Crystal; Space group; Case; Method; Remark; Result
WPt₂Se₆; -; two-dimensional structure, with the lattice vectors of WPt₂S₆; RPBE; doubtful: the average over energy may be far from the value at the Fermi level itself, and can even change the other way; DOS within ~0.2 eV of EF 0.652 states/eV per atom
CaGaAl₂As; P3m1; under uniaxial strain of -3% in the [0001] direction; revTPSS; -; DOS within ~0.2 eV of EF 0.231 states/eV per atom
sulfur (S); Pm3̄m; -; GGA-PBEsol; -; "DOS within ~0.2 eV of EF 0.441 states/eV per atom; avg. Fermi velocity vF 15.13 10⁵ m/s"
ordered W₀.₅Mo₀.₅N; Pmm2; under uniaxial strain of -3.6% in the [001] direction; GGA-PBEsol; -; "DOS within ~0.2 eV of EF 0.499 states/eV per atom; avg. Fermi velocity vF 5.679 10⁵ m/s; E(ε) − E(0) 23.21 meV per atom; uniaxial stress σ (positive in tension) -20.72 GPa"
Ti₂MnFe; P4/mmm; -; vdW-DF-C09; -; "DOS within ~0.2 eV of EF 0.667 states/eV per atom; avg. Fermi velocity vF 3.871 10⁵ m/s; DOS spin polarization near EF -27.94 %; maximum site-projected spin moment 0.591 Bohr magnetons"
TaMoS3Se; P3m1; +2% uniaxial strain along [1-100]; DFT-LDA; -; "DOS within ~0.2 eV of EF 0.435 states/eV per atom; E(ε) − E(0) 4.188 meV per atom; uniaxial stress σ (positive in tension) 3.700 GPa"
In2Al5; I4/mmm; -; r2SCAN+rVV10; -; DOS within ~0.2 eV of EF 0.365 states/eV per atom
Ti₂Ru₄RhAl₃; P4mm; -; GGA-PBEsol; -; DOS within ~0.2 eV of EF 0.475 states/eV per atom